Simulation summary

wurtzite ZnO(10-10) fluorinated to 11.9 F/nm², surface Zn atom (bonded to O and 2 F, and to O of the adsorbate; 0.3 Å below the adsorbate-free surface's top heavy atom) beside intact adsorbed acetylacetone (enol), surface coverage 0.75 nm⁻²
functional: PBEsol ΔSCF on r²SCAN+rVV10 geometries
remark: its lab check passed, but had no case like this; the surface is metastable, as it has a lower form; its calibration, in a metal, may not carry over; at best metastable, as a reacted form is lower; a bond of the surface opens
Zn 2p3/2 BE (vs. E_vac of the adsorbate-free surface, one-point calibration to experiment): 1028.27 eV

hydroxylated hexagonal La2O3(0001), with 10.0 OH per nm², Zn atom (in C2H5Zn; bonded to C, and to 3 O of the surface) of the adsorbed product of the step O-H* + ZnEt2 → O-ZnEt* + C2H6, coverage 0.83 per nm²
functional: r²SCAN ΔSCF on r²SCAN+rVV10 geometries
remark: its lab check passed, but had no case like this; one of several forms of this termination; the surface is metastable, as it has a lower form; its calibration, in a metal, may not carry over; the product may have lower forms; a little less sure, as it converged slowly
Zn 2p3/2 BE (vs. E_vac of the adsorbate-free surface, one-point calibration to experiment): 1024.91 eV

bare zinc-blende ZnS(110), surface Zn atom (bonded to 2 S, and to O of the adsorbate; 0.4 Å below the adsorbate-free surface's top heavy atom; one of 2 alike) beside reacted O3 (split into 3 × O (on S and Zn)), surface coverage 0.82 nm⁻²
functional: HSE06 ΔSCF on r²SCAN+rVV10 geometries
remark: its lab check passed, but had no case like this; its calibration, in a metal, may not carry over; other products may be lower
Zn 2p3/2 BE (vs. E_vac of the adsorbate-free surface, one-point calibration to experiment): 1027.42 eV